DFT results

formula	space group	method	net spin moment [μ_B/atom]
CaCdSi	P63/mmc	r²SCAN	0.00